DFT results

TbTaO4 in P2/c; r2SCAN; rms vibrational amplitude of O in the a direction at 298 K: 0.074 Å; RMS atomic displacement (O, b axis, 298 K): 0.076 Å; u_rms,∥c(O, 298 K): 0.077 Å